thermal ALD of Ru on Ru(0001) from RuCp2, then HCHO, doses: 10 Pa for 2 s then 100 Pa for 10 s, with 5 s purges | a mean-field microkinetic model on RPBE//rev-vdW-DF2 (worse than guessing on published processes) (remark: this model missed its lab check; the model has no sink for the precursor's carbon, so any that stays limits growth; no growth of Ru, with solid C favoured; that may be false, as this functional puts deposition too far uphill) | net Ru growth per cycle (100 °C) 0.00 atoms/nm² | net Ru growth per cycle (300 °C) 0.00 atoms/nm² | net Ru growth per cycle (400 °C) 0.00 atoms/nm²